Simulation summary

[r²SCAN] strontium zirconium titanium oxide (Sr5ZrTi4O15) (P4/mmm): density = 5.13 g/cc
[r²SCAN] URuGa intermetallic (P-62m): density = 12.4 g/cc
[r2SCAN+rVV10] Ba2BiTaS6 (C2/m): density = 5.50 g/cc
[r²SCAN] Ag5Se2F (Cm) (remark: elastically unstable): density = 7.89 g/cc
[r²SCAN] In(SeO4)F (C2/m): density = 4.38 g/cc
[r²SCAN] Ba2ZnAl2 (Immm) (remark: elastically unstable): density = 4.04 g/cc
[r2SCAN+U] lanthanum iron oxide (La2FeO5) (Pnma): density = 5.66 g/cc
[r2SCAN+U] strontium iron zirconium oxide (Sr2FeZrO6) (Fm-3m): density = 5.45 g/cc
[r²SCAN] Zr3Rh4Zn intermetallic (R-3m) (remark: elastically unstable): density = 9.34 g/cc
[r²SCAN] IrGa3 intermetallic (P42/mnm): density = 9.49 g/cc
[r²SCAN] Zn6Ga12Al intermetallic (R-3): density = 6.23 g/cc
[r²SCAN] Ga5Ge (Cmmm): density = 6.44 g/cc
[r2SCAN+rVV10] vacancy-ordered double perovskite Rb2TeI6 (P4/mnc): density = 4.59 g/cc
[r²SCAN] La3Ta2N5S2 (I4/mmm): density = 7.77 g/cc
[r²SCAN] lead tantalum selenide (PbTaSe2) (P-6m2): density = 9.68 g/cc
[r²SCAN] K4SrSi3O9 (Ama2): density = 3.01 g/cc
[r2SCAN+rVV10] InSn2Bi intermetallic (Fm-3m) (remark: elastically unstable): density = 8.40 g/cc
[r²SCAN] actinium magnesium hydride (AcMgH5) (Cmcm): density = 5.63 g/cc
[r2SCAN+rVV10] HgGeSe (C2/m): density = 7.26 g/cc
[r²SCAN] LaTaON2 (P21/c): density = 9.16 g/cc
[r2SCAN+rVV10] tungsten molybdenum telluride (WMo2Te6) (P3m1): density = 7.93 g/cc
[r2SCAN+rVV10] Ag2SnTe2 (C2/c): density = 6.86 g/cc
[r²SCAN] CsCl-type TiRh (remark: elastically unstable): density = 8.48 g/cc [observed: TiRh (phase not stated): density = 8.31 g/cm³]
[r²SCAN] alpha-MgAgSb: density = 6.27 g/cc